{"compound": "amorphous gallium-zinc oxide (1:1 Ga:Zn)", "system": "O atom (bonded to 2 Ga and 1 Zn; 3.45 Å from the defect) at an O vacancy (charge 0; the missing O was bonded to 3 Ga; nearest metals Ga at 1.6 Å, Ga at 1.7 Å, Ga at 2.4 Å, Zn at 3.0 Å and Zn at 3.4 Å)", "method": "LAK on r²SCAN geometries", "remark": "such values missed their lab check; a learned potential made the glass", "nuclear quadrupole coupling constant C_Q of ¹⁷O [MHz]": 4.44}
{"compound": "isolated Ti adatom on the bare TaC(100) surface", "method": "r²SCAN+rVV10", "remark": "this method missed its lab check on metal adatoms; functionals disagree on its spin", "adatom adsorption energy E_ads (gas-phase atom as zero, negative if bound) [eV]": -3.515}
{"compound": "α-cristobalite SiO2(101) with 4.9 Q³ silanols/nm²", "system": "Sb atom (in Cl2Sb; bonded to 2 Cl, and to O of the surface) of the adsorbed product of the step O-H* + SbCl3 → O-SbCl2* + HCl, areal coverage of 0.61 per square nanometer", "method": "PBEsol ΔSCF on r²SCAN+rVV10 geometries", "remark": "its lab check passed, but had no case like this; its calibration, in a metal, may not carry over; the product may have lower forms; less sure, as electrons probably drifted into a level that the hole pulls down", "Sb 3d5/2 binding energy (referenced to the vacuum level of the adsorbate-free surface, calibrated to one measured line) [eV]": 536.52}
{"compound": "clean RuAl(110)", "system": "ordered monolayer of C6H6O (R-OH → RO* + ½ H2, R = phenyl)", "method": "optB88-vdW on rev-vdW-DF2 geometries", "remark": "this kind of calculation missed its lab check; r2SCAN+rVV10's magnetism here may be an artefact; at one density or more, a ring has leant over, and binds through its carbons", "packing density with the lower energy per molecule (3.19 vs. 3.99) [molecules/nm²]": 3.19}